compound & space group & case & method & remark & result \\
\hline
2H-MoSe$_{2}$ (P63/mmc) substitutionally doped with bromine to 5.0×10²⁰ cm⁻³ (1.56% of the selenium sites) & - & neutral dopants periodically arranged in the layered bulk, cell fixed to the undoped r2SCAN+rVV10 one, spin-orbit interaction omitted & LAK on r²SCAN+rVV10 geometries & not checked against measurements; one dopant per cell can't show mixed charge states & number of free electrons per dopant 1 \\
CH$_{2}$OH* → HCHO* + H* on Al/Sc-terminated Al$_{3}$Sc(111) & - & - & harmonic transition-state theory on RPBE//rev-vdW-DF2 & - & log10 of the forward rate constant in s⁻¹ (200 °C) 7.7; log10 of the forward rate constant in s⁻¹ (300 °C) 8.5; log10 of the forward rate constant in s⁻¹ (400 °C) 9.2; log10 of the backward rate constant in s⁻¹ (300 °C, per site at unit coverages) 0.0 \\
oxygen adatom on the clean ZrN (100) surface & - & θ = 0.73 nm⁻² & rev-vdW-DF2 & a bond of the surface opens & shortest bond from adsorbate O to surface Zr 1.79 Å \\
second transition state for NH$_{3}$-assisted hydrolysis of the Ge–O bond in the GeO$_{2}$ cluster model Ge(OH)$_{3}$-OGe(OH)$_{3}$ in aqueous solution & - & 3 further explicit waters, etchant at 1 mol/L, associative path; at this point: Ge-O breaks & B3LYP-D4/C-PCM & - & Ge-O distance (bond to the leaving group) 2.524 Å; magnitude of the imaginary frequency 84 cm-1 \\
gas-phase reaction GaCl2(OtBu) → GaCl(OtBu) + Cl & - & - & a collision-limit estimate on ωB97M(2)//PBE0-D3(BJ) & not checked against measurements & log10 of an upper bound on the high-pressure rate constant in s⁻¹ (200 °C) -28.2; log10 of an upper bound on the high-pressure rate constant in s⁻¹ (300 °C) -20.3; log10 of an upper bound on the high-pressure rate constant in s⁻¹ (400 °C) -14.7 \\
the gas-phase ion-pair formation e⁻ + Sc(NCO)3 → Sc(NCO)2⁺ + NCO⁻ + e⁻ & - & - & B2GP-PLYP-D3(BJ)//ωB97X-D3(BJ) & not checked against measurements & thermochemical threshold energy at 0 K 8.62 eV \\
wurtzite AlN with 4.17% Li and 8.33% Hf on the cation sublattice & - & 0 GPa, Al$_{42}$Hf$_{4}$Li$_{2}$N$_{48}$ quasirandom supercell, single configuration, one polar domain & DFT-r2SCAN & not checked against measurements & elastic constant C11 355 GPa; elastic constant C12 133 GPa; elastic constant C13 113 GPa; elastic constant C33 312 GPa; elastic constant C44 110 GPa \\
ruthenium metal & No. 194 & phosphorus on a ruthenium site at an I1-type (0001) stacking fault & DFT-r2SCAN & this method missed its lab check & change in the fault energy per 1% of sites (estimated for a dilute random solution) -15.8 mJ/m² \\
clean Si(001)-(2×1) surface & - & band of the bend of SiH bonded to three Si (2 modes per cell) at the reacting site after the step H2O(g) → OH* + H* (at the two atoms of one dimer (bare Si and bare Si)), cell area 2.4 nm² & r²SCAN+rVV10 & the product may have lower forms & harmonic wavenumber (intensity-weighted mean) 617 cm-1; harmonic wavenumber with D in place of H 456 cm-1 \\
Al$_{7}$ScN$_{8}$ & No. 8 & aluminum-site tungsten, ordered-alloy cell, site 2a, N coordination number 4, mean interatomic distance to these N atoms 1.91 Å & G0W0 from r²SCAN + r²SCAN relaxation energies & spin-orbit coupling matters here, and is left out; less sure for a partly filled d or f shell; an unsure finite-size correction; the host's gap may be too narrow; not converged with the cell's size; not checked against measurements & transition level above valence band (+3/+2) 1.89 eV \\
pristine Co(0001) & - & reaction MoO2Cl2 → MoO2Cl* + Cl* at a full inhibitor layer of aniline (bound by aniline → C6H6N* + ½ H2; 2.0 per nm²), 1.47 nm² supercell & rev-vdW-DF2//r²SCAN+rVV10 & not checked against measurements; a higher saddle may lie on the way; from a constrained structure, not a true saddle; the inhibitors move aside, over an unknown barrier & transition-state energy (relative to the separated reactants) -2.24 eV \\
two hydrogen atoms substituting for one oxygen atom in a low-density amorphous InGaZnO$_{4}$ model (5.24 g/cm³) & - & - & HISS & a learned potential made the glass; not checked against measurements & standard deviation over sites of the lowest single-hop barrier (charge 0, H moves among the metals) 0.44 eV; standard deviation over sites of the lowest single-hop barrier (charge 0, from two H on metals to one H on metal and a hydroxyl) 0.40 eV; standard deviation over sites of the lowest single-hop barrier (charge 0, from two H on metals to H2) 0.32 eV \\